Calculations on amorphous-phase Ru80P20 (NM calculation) with RPBE on rescaled r2SCAN cells (remark: not checked against measurements; a learned potential made the glass) yield a density (ρ) of 10.31 g/cm^3. Calculations on polar orthorhombic (Pca21) Hf0.5Zr0.5O2 with Ge on 6.25% of the cation sites and Ti on 6.25% of the cation sites (stress-free, one quasi-random Hf14Zr14Ge2Ti2O64 cell) with r2SCAN+rVV10 yield a density ρ of 7.886 g/cm^3 and an effective phonon frequency of the polar modes of 278 cm⁻¹. Calculations on vacancy-compensated P21/c ZrO2 with 6.25 cation% La and 1.56% of the O sites empty (dopants filling adjacent cation layers in sequence, layer normal along c of the polar phase) (variable-cell relaxation to zero stress, Zr30La2O63 supercell) with r2SCAN+rVV10 yield a density ρ of 5.856 g/cm^3 and an effective phonon frequency of the polar modes of 336 cm⁻¹. Calculations on the amorphous phase of CaSi2 (melt-quench model) with GGA-PBEsol (remark: a learned potential made the glass) yield a density (ρ) of 2.47 g/cm^3 and a volume change from the R-3m crystal with as many atoms (uncertain by 0.5 points or more) of 1.1 %. Calculations on wurtzite Al0.67Sc0.33N with Y on 8.33% of the cation sites ((0001) film at -1% biaxial strain, one quasi-random Al28Sc16Y4N48 cell) with r2SCAN+rVV10 yield a density ρ of 3.623 g/cm^3, an effective polar phonon frequency for E ⊥ c of 588 cm⁻¹ and an effective polar phonon frequency along c of 479 cm⁻¹. Calculations on random substitution of tantalum by silicon in TaN (space group No. 225) (24% of Ta sites, equivalent to 12.0 per 100 total lattice sites) with GGA-PBEsol (remark: the perfect host distorts too; many defects may have changed form on relaxing) yield a density ρ of 12.9 g/cm^3 and a volume change relative to the perfect crystal with the same number of lattice sites (uncertainty at least 0.5 percentage points) of -3.2 %. Calculations on N-doped Pca2₁ HfO2 with N substituting on 6.25% of the anion sublattice and compensating O vacancies on 3.12% of O sites (variable-cell relaxation to zero stress, Hf32O58N4 supercell) with r2SCAN+rVV10 yield a density ρ of 10.487 g/cm^3 and an effective phonon frequency of the polar modes of 288 cm⁻¹. With r2SCAN+rVV10, we obtain for polar o-ZrO2 with 6.25% of the cations replaced by Al and 1.56% of the O sites left vacant as compensation ((001) layer biaxially strained by -1%, one Zr30Al2O63 quasirandom cell, no configurational averaging) a density ρ of 5.950 g/cm^3 and an effective phonon frequency of the polar modes of 278 cm⁻¹. With GGA-PBEsol, we obtain for a random distribution of interstitial hydrogen in Cu (space group No. 225) (12.0 defects per 100 lattice sites) a density ρ of 9.10 g/cm^3 and a volume change relative to the perfect crystal with the same number of lattice sites (uncertainty at least 0.5 percentage points) of 3.2 %. With r2SCAN+rVV10, we obtain for wurtzite AlN co-doped with Zn (8.33% of cation sites) and Ta (4.17% of cation sites) (fully relaxed, single Al42Zn4Ta2N48 SQS) a density ρ of 3.951 g/cm^3, an effective polar phonon frequency for E ⊥ c of 648 cm⁻¹ and an effective polar phonon frequency along c of 589 cm⁻¹. With GGA-PBEsol, we obtain for randomly placed P atoms on Ru sites in Ru (space group P63/mmc) (6.2 per 100 lattice sites) a density ρ of 12.2 g/cm^3 and a volume change relative to the perfect crystal with the same number of lattice sites (uncertainty at least 0.5 percentage points) of -0.5 %. Calculations on solid Cu2(C7H12N3)2 (C7H12N3 has SMILES C1CN=C2[N-]CCCN2C1) (molecular crystal, space group P21/c, 2 formula units per primitive cell) with rev-vdW-DF2 yield a density ρ of 1.752 g/cm^3, a unit-cell length along the unique axis of 12.288 angstrom and a wavenumber of the softest optical mode at Γ of 27 cm⁻¹. With r2SCAN+rVV10, we obtain for charge-compensated Ca-doped tetragonal Hf0.5Zr0.5O2 (P42/nmc) with Ca on 3.12% of cation sites and vacancies on 1.56% of O sites (epitaxial constraint: polar phase (001), biaxial strain -2%, orientation of lowest energy for this phase, 1 SQS, Zr16Hf15CaO63) a density ρ of 8.131 g/cm^3 and an effective phonon frequency of the polar modes of 192 cm⁻¹. With r2SCAN+rVV10, we obtain for charge-compensated Ga-doped tetragonal ZrO2 (P42/nmc) with Ga on 6.25% of cation sites and vacancies on 1.56% of O sites (epitaxial constraint: polar phase (111), biaxial strain +2%, orientation of lowest energy for this phase, 1 SQS, Zr30Ga2O63) (remark: the tetragonal cell is distorted, and is tetragonal only on average) a density ρ of 5.912 g/cm^3 and an effective phonon frequency of the polar modes of 170 cm⁻¹. Calculations on polar o-Hf0.5Zr0.5O2 with 3.12% of the cations replaced by Co and 1.56% of the O sites left vacant as compensation (fully relaxed, single Zr16Hf15CoO63 SQS) with r2SCAN+rVV10 yield a density ρ of 8.064 g/cm^3 and an effective phonon frequency of the polar modes of 306 cm⁻¹. Calculations on wurtzite AlN co-doped with Mg (25% of cation sites) and Ge (25% of cation sites) (fully relaxed, single Al24Mg12Ge12N48 SQS) with r2SCAN+rVV10 yield a density ρ of 3.887 g/cm^3, an effective polar phonon frequency for E ⊥ c of 605 cm⁻¹ and an effective polar phonon frequency along c of 569 cm⁻¹.